Calculated properties

At the r²SCAN+rVV10 level, C32H28Cu2N4O12 (P-1) shows a N 2p electron count per atom (filled states) of 3.4, a N 2p-band center vs. VBM (occupied states) of -5.17 eV, a H 1s electron count per atom (filled states) of 0.6, a H 1s-band center vs. VBM (occupied states) of -6.10 eV, a Cu 3d electron count per atom (filled states) of 9.3 and a Cu 3d-band center vs. VBM (occupied states) of -1.89 eV.
At the DFT-r2SCAN level, Ca5PtAu4 (P4/mmm, #123) shows a Pt 5d electron count per atom (filled states) of 9.5, a barycentre of the filled part of the Pt 5d band referenced to the Fermi energy of -2.79 eV, an Au 5d electron count per atom (filled states) of 9.9 and a barycentre of the filled part of the Au 5d band referenced to the Fermi energy of -4.76 eV.
According to r²SCAN+rVV10, CsAgBaBr4 (P21/m) has a Br 4p electron count per atom (filled states) of 5.7 and a Br 4p-band center vs. VBM (occupied states) of -1.93 eV.
According to DFT-r2SCAN, BaPb3Ti4O12 (Pmm2, #25) has a Ti 3d electron count per atom (filled states) of 2.0, a Ti 3d-band center vs. VBM (occupied states) of -3.45 eV, an O 2p electron count per atom (filled states) of 4.9 and an O 2p-band center vs. VBM (occupied states) of -2.68 eV.
According to r²SCAN+rVV10, AcTeF (P-6m2, #187) has a Te 5p electron count per atom (filled states) of 4.4, a Te 5p-band center vs. VBM (occupied states) of -1.44 eV, a F 2p electron count per atom (filled states) of 5.4 and a F 2p-band center vs. VBM (occupied states) of -5.60 eV.
According to DFT-r2SCAN, Dy2Ru3Ga9 (Cmcm, #63) has a Ga 4p electron count per atom (filled states) of 2.0 and a barycentre of the filled part of the Ga 4p band referenced to the Fermi energy of -3.60 eV.
At the DFT-r2SCAN level, Ti2FeNiPt2Ga2 (P-4m2) shows a Pt 5d electron count per atom (filled states) of 8.9, a barycentre of the filled part of the Pt 5d band referenced to the Fermi energy of -4.57 eV, a Ga 4s electron count per atom (filled states) of 1.2, a barycentre of the filled part of the Ga 4s band referenced to the Fermi energy of -7.84 eV, a Ga 4p electron count per atom (filled states) of 2.7 and a barycentre of the filled part of the Ga 4p band referenced to the Fermi energy of -4.05 eV.
According to DFT-r2SCAN, CaPtAl5 (P4/mmm, #123) has a Pt 5d electron count per atom (filled states) of 9.0, a barycentre of the filled part of the Pt 5d band referenced to the Fermi energy of -5.02 eV, an Al 3p electron count per atom (filled states) of 2.2 and a barycentre of the filled part of the Al 3p band referenced to the Fermi energy of -3.48 eV.
At the DFT-r2SCAN level, HfZrTiNiPd3As4 (Pm, #6) shows an As 4p electron count per atom (filled states) of 3.8 and a barycentre of the filled part of the As 4p band referenced to the Fermi energy of -4.20 eV.
At the r²SCAN+rVV10 level, C28H32N6 (P-1, #2) shows a C 2p electron count per atom (filled states) of 2.8, a C 2p-band center vs. VBM (occupied states) of -5.05 eV, a H 1s electron count per atom (filled states) of 0.7, a H 1s-band center vs. VBM (occupied states) of -5.57 eV, a N 2p electron count per atom (filled states) of 3.5 and a N 2p-band center vs. VBM (occupied states) of -3.61 eV.
According to DFT-r2SCAN, La8Ge5S (I-4, #82) has a La 5d electron count per atom (filled states) of 2.0, a barycentre of the filled part of the La 5d band referenced to the Fermi energy of -2.08 eV, a La 4f electron count per atom (filled states) of 0.2, a barycentre of the filled part of the La 4f band referenced to the Fermi energy of -1.44 eV, a Ge 4s electron count per atom (filled states) of 1.4 and a barycentre of the filled part of the Ge 4s band referenced to the Fermi energy of -7.82 eV.
At the DFT-r2SCAN level, KBi(SO4)Cl2 (P212121, #19) shows a S 3p electron count per atom (filled states) of 1.2, a S 3p-band center vs. VBM (occupied states) of -6.03 eV, a Cl 3p electron count per atom (filled states) of 5.5, a Cl 3p-band center vs. VBM (occupied states) of -0.96 eV, an O 2p electron count per atom (filled states) of 4.9 and an O 2p-band center vs. VBM (occupied states) of -2.78 eV.
At the DFT-r2SCAN level, AcZnAl3 (I4mm, #107) shows an Ac 6d electron count per atom (filled states) of 2.5, a barycentre of the filled part of the Ac 6d band referenced to the Fermi energy of -2.75 eV, an Ac 5f electron count per atom (filled states) of 0.5, a barycentre of the filled part of the Ac 5f band referenced to the Fermi energy of -2.87 eV, a Zn 3d electron count per atom (filled states) of 9.9 and a barycentre of the filled part of the Zn 3d band referenced to the Fermi energy of -7.83 eV.
According to r²SCAN+rVV10, KAcSiSe4 (P21/m, #11) has a K 3p electron count per atom (filled states) of 6.0, a K 3p-band center vs. VBM (occupied states) of -13.32 eV, an Ac 6d electron count per atom (filled states) of 1.8, an Ac 5f electron count per atom (filled states) of 0.4, an Ac 5f-band center vs. VBM (occupied states) of -1.87 eV and a Si 3p electron count per atom (filled states) of 2.3.
According to r²SCAN+rVV10, TlPbCuBr4 (P21/m, #11) has a Cu 3d electron count per atom (filled states) of 9.8, a Cu 3d-band center vs. VBM (occupied states) of -0.73 eV, a Br 4p electron count per atom (filled states) of 5.4 and a Br 4p-band center vs. VBM (occupied states) of -3.11 eV.
According to r²SCAN+rVV10, GeAsP (P1) has a Ge 4s electron count per atom (filled states) of 1.5, a Ge 4s-band center vs. VBM (occupied states) of -8.32 eV, a Ge 4p electron count per atom (filled states) of 2.5, a Ge 4p-band center vs. VBM (occupied states) of -3.96 eV, an As 4s electron count per atom (filled states) of 1.7 and an As 4s-band center vs. VBM (occupied states) of -10.89 eV.
According to DFT-r2SCAN, Th6CoTl2 (P-62m, #189) has a Tl 6s electron count per atom (filled states) of 1.3, a barycentre of the filled part of the Tl 6s band referenced to the Fermi energy of -6.93 eV, a Tl 6p electron count per atom (filled states) of 1.9 and a barycentre of the filled part of the Tl 6p band referenced to the Fermi energy of -1.78 eV.
According to DFT-r2SCAN, GaSnO2F (P4mm) has a Sn 5p electron count per atom (filled states) of 1.1, a Sn 5p-band center vs. VBM (occupied states) of -3.12 eV, an O 2p electron count per atom (filled states) of 5.0, an O 2p-band center vs. VBM (occupied states) of -3.91 eV, a F 2p electron count per atom (filled states) of 5.6 and a F 2p-band center vs. VBM (occupied states) of -5.10 eV.
According to r²SCAN+rVV10, CsSrYCl6 (P312) has a Cs 5p electron count per atom (filled states) of 6.0, a Cs 5p-band center vs. VBM (occupied states) of -5.38 eV, an Y 4d electron count per atom (filled states) of 1.6, a Cl 3p electron count per atom (filled states) of 5.6 and a Cl 3p-band center vs. VBM (occupied states) of -0.78 eV.
According to r²SCAN+U, K4UNb3O12 (Im-3m, #229) has a Nb 4d electron count per atom (filled states) of 2.5, a Nb 4d-band center vs. VBM (occupied states) of -4.30 eV, an O 2p electron count per atom (filled states) of 4.8 and an O 2p-band center vs. VBM (occupied states) of -2.97 eV.
According to DFT-r2SCAN, La2Zn4In3Ga (P-4m2, #115) has a La 5d electron count per atom (filled states) of 2.4, a barycentre of the filled part of the La 5d band referenced to the Fermi energy of -2.05 eV, a La 4f electron count per atom (filled states) of 0.1, a barycentre of the filled part of the La 4f band referenced to the Fermi energy of -1.38 eV, a Zn 3d electron count per atom (filled states) of 9.9 and a barycentre of the filled part of the Zn 3d band referenced to the Fermi energy of -7.56 eV.
At the DFT-r2SCAN level, Zr2Ti2Co2In5 (P2/m, #10) shows an In 5s electron count per atom (filled states) of 1.1, a barycentre of the filled part of the In 5s band referenced to the Fermi energy of -6.00 eV, an In 5p electron count per atom (filled states) of 2.3 and a barycentre of the filled part of the In 5p band referenced to the Fermi energy of -3.07 eV.
According to r²SCAN+rVV10, C6H6BrCdNO3 (P-1) has a N 2p electron count per atom (filled states) of 3.7, a N 2p-band center vs. VBM (occupied states) of -4.06 eV, a H 1s electron count per atom (filled states) of 0.6, a H 1s-band center vs. VBM (occupied states) of -5.79 eV, a Cd 4d electron count per atom (filled states) of 10 and a Cd 4d-band center vs. VBM (occupied states) of -6.25 eV.
According to DFT-r2SCAN, Mn6Fe7 (R-3m) has a Mn 3d electron count per atom (filled states) of 5.6, a barycentre of the filled part of the Mn 3d band referenced to the Fermi energy of -2.98 eV, a Fe 3d electron count per atom (filled states) of 6.8 and a barycentre of the filled part of the Fe 3d band referenced to the Fermi energy of -2.40 eV.
According to DFT-r2SCAN, BaMg2Au (Cmcm, #63) has a Ba 5p electron count per atom (filled states) of 6.0, a barycentre of the filled part of the Ba 5p band referenced to the Fermi energy of -14.12 eV, an Au 5d electron count per atom (filled states) of 9.8 and a barycentre of the filled part of the Au 5d band referenced to the Fermi energy of -4.95 eV.
According to DFT-r2SCAN, Y6ZnSn2 (P-62m, #189) has a Sn 5p electron count per atom (filled states) of 3.3 and a barycentre of the filled part of the Sn 5p band referenced to the Fermi energy of -1.96 eV.
According to r²SCAN+U, ZnNi2O4 (P1, #1) has a Zn 3d electron count per atom (filled states) of 9.9, a Zn 3d-band center vs. VBM (occupied states) of -5.24 eV, a Ni 3d electron count per atom (filled states) of 8.1, a Ni 3d-band center vs. VBM (occupied states) of -3.76 eV, an O 2p electron count per atom (filled states) of 5.1 and an O 2p-band center vs. VBM (occupied states) of -3.92 eV.
According to r²SCAN+rVV10, K6Te2Se (Immm) has a K 3p electron count per atom (filled states) of 6.0, a K 3p-band center vs. VBM (occupied states) of -13.37 eV, a Te 5s electron count per atom (filled states) of 1.8, a Te 5s-band center vs. VBM (occupied states) of -8.68 eV, a Te 5p electron count per atom (filled states) of 5.4 and a Te 5p-band center vs. VBM (occupied states) of -0.24 eV.
According to r²SCAN+rVV10, CsSnSeS2 (P-1, #2) has a Cs 5p electron count per atom (filled states) of 6.0, a Cs 5p-band center vs. VBM (occupied states) of -7.69 eV, a Sn 5s electron count per atom (filled states) of 1.2, a Sn 5s-band center vs. VBM (occupied states) of -7.82 eV, a Sn 5p electron count per atom (filled states) of 2.0 and a Se 4p electron count per atom (filled states) of 4.4.
At the r²SCAN+rVV10 level, BaRhPdBi2 (P21/m, #11) shows a Bi 6s electron count per atom (filled states) of 1.7, a barycentre of the filled part of the Bi 6s band referenced to the Fermi energy of -11.16 eV, a Bi 6p electron count per atom (filled states) of 3.6 and a barycentre of the filled part of the Bi 6p band referenced to the Fermi energy of -3.00 eV.
At the DFT-r2SCAN level, CaNpRh5P2 (P4/mmm, #123) shows a Np 6d electron count per atom (filled states) of 2.8, a barycentre of the filled part of the Np 6d band referenced to the Fermi energy of -3.00 eV, a Np 5f electron count per atom (filled states) of 3.9, a barycentre of the filled part of the Np 5f band referenced to the Fermi energy of -1.10 eV, a Rh 4d electron count per atom (filled states) of 8.3 and a barycentre of the filled part of the Rh 4d band referenced to the Fermi energy of -2.81 eV.
According to DFT-r2SCAN, Ba2Ir4Sn3Sb (P-4m2) has a Sn 5p electron count per atom (filled states) of 2.8, a barycentre of the filled part of the Sn 5p band referenced to the Fermi energy of -3.37 eV, a Sb 5s electron count per atom (filled states) of 1.6, a barycentre of the filled part of the Sb 5s band referenced to the Fermi energy of -9.93 eV, a Sb 5p electron count per atom (filled states) of 3.4 and a barycentre of the filled part of the Sb 5p band referenced to the Fermi energy of -3.80 eV.